GGA-PBEsol gives the band of the O-H stretch of hydrogen-bonded OH bonded to Si (the higher in wavenumber of 2 such; 2 modes per cell) at the reacting site before the step O-H* + HfCl4 → O-HfCl3* + HCl on hydroxylated α-quartz SiO2(0001) with 9.7 geminal Si–OH per nm² (lateral cell size 1.4 nm²) (remark: such values missed their lab check in r2SCAN+rVV10) a harmonic wavenumber (intensity-weighted mean) of 3387 cm-1.